Computed values

Q: What does MACE-MPA-0 (machine-learned potential) give for C54 TiSi2 (uniaxial strain ∥ [100]: +2.4%)?
A: The lowest optical phonon at the zone centre (negative if imaginary) is 179.1 cm⁻¹.

Q: What does vdW-DF2 give for TaBS [R-3m] (in the TaBSe lattice)?
A: The calculated band gap is 0.00 eV.

Q: What does r2SCAN+rVV10+SOC give for VMoS2Se2 [P-6m2]?
A: The net magnetic moment is 0.16 μB per atom.

Task: estimate the r2SCAN+D3(BJ)-ATM result for Zr6ScGa2C3 [C2/m].
Answer: volume 17.2 Å³ per atom